Calculated properties

pristine tungsten (110) substrate, F atom (in F4W; bonded to W, and to W of the surface; F-W 1.98 Å, F-surface W 2.27 Å; one of 2 alike) of the adsorbed product of the step WF5* → WF4* + F* (earlier: WF6 dissociates at its bond to F), coverage = 0.88/nm2 by RPBE ΔSCF on r²SCAN+rVV10 geometries (remark: not checked against measurements; the product may have lower forms) → ΔBE(F 1s) vs. F bonded to W in WF6(g) (adsorbate-free surface work function Φ added) -3.59 eV
fluorine interstitial defect in amorphous In-Ga-Zn oxide of metal composition In:Ga:Zn = 3:1:1, site where it relaxes to a fluoride ion in the -1 charge state, F coordinated to two In (2.20, 2.25 Å) and one Zn (2.26 Å), Fermi level at the CBM, referenced to ½F2 by HSE06 hybrid DFT (remark: a learned potential made the glass; not checked against measurements; one site in one model) → energy of formation for charge state -1 -2.62 eV
am-HfO2 with a surface F concentration of 6.7 at./nm², Si atom (bonded to 3 H and N; one of 3 alike) of intact adsorbed trisilylamine, coverage = 0.84/nm2 by r²SCAN+rVV10 (remark: one small patch, and a learned potential made the glass; the surface is metastable, as it has a lower form) → minimum bond distance r_min(Si–H) 1.48 Å, maximum bond distance r_max(Si–H) 1.49 Å, Si–N bond length 1.79 Å, vertical position with respect to the top non-H surface atom prior to adsorption -0.4 Å
diamond (C), substitutional Mn impurity, charge 0, spin 1/2, about D2d symmetry, nucleus: Mn with 12 C at 1.76 to 2.57 Å, part of the defect and with the most spin by DD-PBE0 on HSE06 geometries (remark: transition-metal guests' couplings missed their lab check; the orbital term is left out, and may be large) → isotropic ⁵⁵Mn HFC a_iso -31.3 MHz, ⁵⁵Mn anisotropic hyperfine coupling b (A∥ = a + 2b) 132 MHz
amorphous oxide with a metal composition of In:Ga:Zn = 5:1:6, O atom (bonded to 2 In and 2 Zn; 3.04 Å from the defect) at an O vacancy holding two H (charge +2; as one H on metal and a hydroxyl; the missing O was bonded to 4 Zn; nearest metals Zn at 1.9 Å, Zn at 1.9 Å, Zn at 2.0 Å, Zn at 2.0 Å and Ga at 3.6 Å) by HSE06 on r²SCAN geometries (remark: such values missed their lab check; a learned potential made the glass) → ¹⁷O C_Q -1.57 MHz
amorphous ternary oxide containing indium and gallium in a mole ratio of 1 to 2, O atom (neighbours Ga at 1.83 Å (which has 4 O), Ga at 1.84 Å (4 O), In at 2.46 Å (6 O); 2.91 Å from the defect) at an O vacancy (charge +1; the missing O was bonded to 3 Ga; nearest metals Ga at 1.6 Å, Ga at 1.8 Å, Ga at 2.1 Å, In at 3.1 Å and Ga at 3.6 Å) by LAK on r²SCAN geometries (remark: not checked against measurements; a learned potential made the glass; it may ionize in a larger cell; this form is never the stable one in HSE06) → Fermi contact coupling A_iso of ¹⁷O -61.2 MHz, smallest-magnitude principal value of the ¹⁷O hyperfine tensor -50.8 MHz, principal ¹⁷O hyperfine coupling constant of intermediate magnitude -50.9 MHz, principal ¹⁷O hyperfine coupling constant of largest magnitude -82.0 MHz
amorphous oxide with a metal composition of In:Ga:Zn = 2:1:3, In atom (neighbours O at 2.11, 2.20, 2.20, 2.26, 2.31 and 2.34 Å; nearest metal Zn at 3.20 Å; 4.17 Å from the defect) at an O vacancy with one H 2.9 Å away (charge 0; as H on metal; the missing O was bonded to 3 In; the metals nearest to the vacant site are In at 2.1 Å, In at 2.5 Å, In at 2.6 Å, Ga at 2.7 Å and Ga at 3.1 Å) by HSE06 on r²SCAN geometries (remark: not checked against measurements; a learned potential made the glass; the structure isn't a minimum in HSE06; it may ionize in a larger cell; this method's Ga and In couplings were 30 to 70% too small in two measured radicals; the isotropic part lacks core polarization; this form is never the stable one in HSE06) → isotropic hyperfine interaction with the indium-115 nucleus 149 MHz, ¹¹⁵In hyperfine coupling tensor principal component (smallest in magnitude) 147 MHz, second-strongest principal hyperfine coupling to the indium-115 nucleus 147 MHz, principal ¹¹⁵In hyperfine coupling constant of greatest magnitude 154 MHz
SiO2 (amorphous, low density), reaction Si-O + HCl → Si-Cl + H-O of one molecule with one Si-O bond, single 1.62 Å bond picked for low TS energy, attacked Si 4-fold coordinated by O, leaving O 2-fold coordinated by Si, bond angle at that O 129° by r²SCAN+rVV10 (remark: this method missed its lab check on reaction energies; the glass is a bond-switching model; the attacked bond doesn't fully break) → ΔEr with respect to the isolated gas molecule and the empty glass host (exothermic if < 0) 0.47 eV
polar orthorhombic ZrO2 (space group Pca2_1) with 9.38% of the cations replaced by Ga and 9.38% by V, cell and ions relaxed to zero stress, single Zr26Ga3V3O64 SQS cell, single-domain state, 1 along the long axis, 3 along P measured from the fluorite phase by r2SCAN meta-GGA (remark: not checked against measurements; the polar phase is strongly distorted) → second-order elastic constant C44 69 GPa, second-order elastic constant C55 30 GPa, second-order elastic constant C66 67 GPa
hydroxylated α-Al2O3(0001), with 15.3 bridging OH per nm², N atom (in a molecule with no bond to the surface; bonded to 2 C and Si; accepting an H bond from O; one of 2 alike) of intact adsorbed SiMe2(NMe2)2, coverage 0.73 per nm² by r²SCAN ΔSCF on r²SCAN+rVV10 geometries (remark: not checked against measurements) → N 1s XPS chemical shift vs. N bonded to 2 C and one Si in gas-phase BDMADMS -0.44 eV, initial-state component of the N 1s chemical shift with respect to N with one Si and 2 C neighbours in bis(dimethylamino)dimethylsilane vapour 0.42 eV, N 1s final-state shift referenced to N bonded to 2 C and Si in the free Me2Si(NMe2)2 molecule -0.86 eV
bare GaN(10-10), ordered monolayer of the phosphonic acid C11H23O3P (R-PO(OH)2 → RPO3H* + H*, R = undec-10-enyl, H* on a surface anion), 3.04 molecules per nm², 1 per cell by rev-vdW-DF2 (remark: not checked against measurements; protons moved, so the layer isn't quite the equation's product) → ΔE_rxn per molecule (vs uncoated surface + gas, negative if favourable) -5.83 eV, areal reaction energy ΔE/A (uncoated surface and gas as reference, ΔE < 0 favorable) -17.7 eV/nm²
single Mg adatom at a type-A step edge (square microfacet) of Zn(0001) by transition-state theory on RPBE with r²SCAN+rVV10's prefactor (remark: the same calculation in r2SCAN+rVV10 missed its lab check on barriers; the prefactor is assumed, and may be tenfold off; only a scale, as the barrier is under 3 kT) → terrace site-to-site jump frequency per path at 25 °C 1.9e+12 s⁻¹, terrace site-to-site jump frequency per path at 100 °C 2.1e+12 s⁻¹, terrace site-to-site jump frequency per path at 250 °C 2.4e+12 s⁻¹, terrace site-to-site jump frequency per path at 400 °C 2.5e+12 s⁻¹
Zn segregant at the N-terminated Mo(110)/TiN(111) coincidence interface, 1 solute per 0.98 nm², 14:13 surface unit cell match, twist angle 0.8°, TiN strain 0.2% and -2.7% by r2SCAN meta-GGA (remark: this method missed its lab check; an idealized interface, with no sites tried inside the TiN; the fracture surfaces are metastable) → ΔW_sep per solute atom (Rice-Wang), solute on the Mo fracture surface, negative for embrittlement -1.28 eV, areal change in interface separation energy caused by the solute, solute left on the Mo surface -0.21 J m-2
elemental silver [Fm-3m], Mn_Ag at the 1/2⟨110⟩ edge dislocation, b = 1/2⟨110⟩, ξ ∥ ⟨112⟩, (111) glide plane, defect repeated periodically every 9.9 Å along the line by DFT (PBEsol) (remark: the same calculation in r2SCAN missed its lab check; only the best place tried, as it's hardly bound or is repelled) → defect–dislocation binding energy, positive for attraction 0.01 eV
thermal ALD of RhSi on Si-terminated MnP-type RhSi(011) (b < a < c) using CpRh(CO)2 followed by SiH2Cl2, doses: 10 Pa for 2 s then 100 Pa for 10 s, with 5 s purges by a mean-field microkinetic model on rev-vdW-DF2 (worse than guessing on published processes) (remark: this model missed its lab check; the model has no sink for the precursor's carbon, so any that stays limits growth; some by-products' volatility is assumed; the precursor may go on decomposing, so the real window may end far lower; the film may be impure; the window has gaps) → lower limit of the ALD temperature window (scanned from 50 to 400 °C) 250 °C
PbF2 (β polymorph), (111) surface, reaction Pb(OCH3)2* → Pb vacancy + Pb(OCH3)2(g) at a top Pb atom (originally bonded to 7 F), A = 1.35 nm² per surface cell by r²SCAN+rVV10 (remark: not checked against measurements; may include a rearrangement of the surface; the vacancy's form may be peculiar to r2SCAN+rVV10) → desorption energy (E_des) of the etch product 2.66 eV
hydroxylated (0001) surface of wurtzite ZnO with 5.6 bridging OH groups per nm², surface O atom (bonded to Zn, and to Si of the adsorbate; accepting an H bond from O; 0.7 Å above the adsorbate-free surface's top heavy atom) beside reacted Si2Cl6 (split into Cl5Si2 (on O) and Cl (on Zn)), coverage = 0.92/nm2 by HSE06 ΔSCF on r²SCAN+rVV10 geometries (remark: its lab check passed, but had no case like this; the slab has an unscreened polarization field; the slab's own field lowers the top's lines by roughly 0.2 eV against the substrate's; other products may be lower) → EB(O 1s) (adsorbate-free surface E_vac = 0, calibrated to one experimental line) 534.11 eV, ΔBE(O 1s) vs. the substrate peak 0.99 eV
the reaction Ni(CH3N(CH3)CH2C(CH3)O)* → Ni* + CH3N(CH3)CH2C(CH3)O* on Al-terminated Ni2Al3(10-11) by rev-vdW-DF2 (remark: this method puts whole depositions too far uphill) → ΔrE for separately adsorbed species -0.29 eV
SiHOCH(CH3)2* → SiOCH(CH3)2* + H* on Si/Ti-terminated Ti5Si3(0001) by optB88-vdW//rev-vdW-DF2 (remark: the same calculation in rev-vdW-DF2 missed its lab check; the program warned about an electronic state; the barrier may be too low, as DFT didn't follow the whole path) → activation energy from the adsorbed reactant 0.73 eV
polar orthorhombic HfO2 (space group Pca2_1) with 3.12% of the cations replaced by Sc and 3.12% by V, at zero stress, one Hf30ScVO64 SQS realization, spatially uniform switching, roles of polar and spacer layers exchanged by DFT (PBEsol) (remark: not checked against measurements; another path to the same state is lower) → ferroelectric switching barrier 69.1 meV per formula unit
4H-carborundum, Si-on-C antisite defect next to vanadium at the Si position, 4H polytype, charge +2, spin 1/2, on the hexagonal site of C and the hexagonal site of Si, about Cs symmetry, nucleus: V with 4 C at 2.14 to 2.39 Å and 6 Si at 2.17 to 2.64 Å, part of the defect and with the most spin by r²SCAN on HSE06 geometries (remark: transition-metal guests' couplings missed their lab check; the orbital term is left out, and may be large) → ⁵¹V isotropic HFCC 5.07 MHz, A_dip(⁵¹V) (A∥ = A_iso + 2A_dip) -55.4 MHz
vacuum-separated Hf0.5Zr0.5O2 (111) slab containing 6 cation planes and constructed from the non-centrosymmetric orthorhombic structure (space group Pca2_1), polar axis c, Hf and Zr in alternate planes, with 1 × (OH⁻ added on the positive face and H⁺ added on the negative face), doped with 2 Y for Hf and 1 O vacancy per 45 Å² cell, dopants in the outermost cation layer at the polarization's positive face by LDA on r²SCAN+rVV10 geometries (remark: not checked against measurements; includes a lasting rearrangement of the host; sensitive to the arrangement of H) → change in E_vac(positive polar face) − E_vac(negative polar face) due to doping -0.91 eV
C_O substitutional defect near the amorphous SiO2–amorphous InGaZnO4 interface, model 2, distance from interface 2 into the amorphous InGaZnO4: 3.4 Å by HSE06 hybrid DFT (remark: one site in one model; one charge is only metastable; the glass itself may hold the carrier; includes a wider rearrangement of the stack; its depth differs with its charge; this method missed its lab check) → (+4/-2) charge transition level above the a-InGaZnO4 VBM 2.83 eV
amorphous ternary oxide containing indium and zinc in a mole ratio of 2 to 1, In atom (with a share of the trapped electrons; neighbours O at 2.13, 2.15 and 2.24 Å; nearest metal Zn at 3.20 Å; 1.56 Å from the defect) at an O vacancy (charge 0; the missing O was bonded to 3 In; nearest metals In at 1.6 Å, In at 2.0 Å, In at 2.4 Å, Zn at 3.1 Å and In at 3.5 Å) by LAK on r²SCAN geometries (remark: such values missed their lab check, which had only other elements; a learned potential made the glass) → ¹¹⁵In quadrupolar coupling constant C_Q 308 MHz, quadrupolar asymmetry 0.43
gallium(III) antimonide, N at the Sb position (NSb), neutral charge state by r2SCAN meta-GGA → off-center displacement of N 0.00 Å
pristine Ru(0001) slab, band of the scissor of CH2 bonded to N and Ru (mixed with the umbrella of CH3 bonded to N; one mode per cell) at the reacting site after the step NMe2* → MeN=CH2* + H* (earlier: NMe2 is adsorbed alone), A_cell = 1.0 nm² by DFT (PBEsol) (remark: not checked against measurements; the product may have lower forms) → IR intensity per cell from the dynamic dipole normal to the surface 3.2 km/mol
Mo [Im-3m], ordered alloy with Si on 1 of 16 Mo sites, neutral Mo15Si cell of symmetry Pm-3m, in tension along [100], other stresses relaxed by r2SCAN meta-GGA → interatomic distance for the most elongated Mo–Mo neighbor pair under 0% tensile strain 3.130 Å, interatomic distance for the most elongated Mo–Mo neighbor pair under 1% tensile strain 3.160 Å, interatomic distance for the most elongated Mo–Mo neighbor pair under 2.5% tensile strain 3.206 Å, interatomic distance for the most elongated Mo–Mo neighbor pair under 5% tensile strain 3.281 Å, interatomic distance for the most elongated Mo–Mo neighbor pair under 7.5% tensile strain 3.358 Å, interatomic distance for the most elongated Mo–Mo neighbor pair under 10% tensile strain 3.437 Å
NbCp adsorbed on Si-terminated NbSi2(10-12) precovered with 15.6 Si per nm², lateral cell area: 1.53 nm² by RPBE//rev-vdW-DF2 (remark: the same calculation in rev-vdW-DF2 missed its lab check on clean surfaces; the layer is metastable) → formation energy with Nb(s), CH4(g) and H2(g) as reference states 5.11 eV, adsorption energy relative to that on the clean surface (positive = destabilized) 0.73 eV
diffusion of the pair of substitutional Ag and a vacancy on Al sites in bulk CsCl-type IrAl by RPBE (remark: not checked against measurements) → migration energy 2.47 eV
amorphous ternary oxide containing indium and zinc in a mole ratio of 1 to 3, Zn atom (bonded to 4 O; 3.55 Å from the defect) (the lower in coupling of 2 such) at interstitial H (charge -1; as H on metal; nearest metals Zn at 1.6 Å, In at 1.9 Å, Zn at 2.7 Å, Zn at 3.0 Å and Zn at 3.1 Å) by HSE06 on r²SCAN geometries (remark: such values missed their lab check; a learned potential made the glass; usually not the lowest form at this charge) → ⁶⁷Zn quadrupolar coupling constant C_Q -16.9 MHz
Al-P bond breaking by H3PO4(aq) in AlP modeled as an Al(OH)2(H2O)-PH2 cluster, 3 additional explicit water molecules, 1 M etchant, direct pathway without an adduct, not the lowest path found by ωB97M-V/SMD//B3LYP-D4 (remark: this method missed its lab check; the vibrations don't confirm a saddle; the metal has fewer neighbors than in many solids, so may react far more easily than its film; the metal may hold too few waters; ωB97M-V's barriers on metals are below measured ones) → Gibbs free energy barrier at 25 °C (largest rise from the reactants or any preceding minimum) 33.6 kJ/mol
reaction HCl* + O* → OH* + Cl* on Al/Cu-terminated η2-CuAl(001) (axes b < c < a) by rev-vdW-DF2 (remark: this method missed its lab check) → ETS − EIS, with the reactants adsorbed separately as the initial state 0.09 eV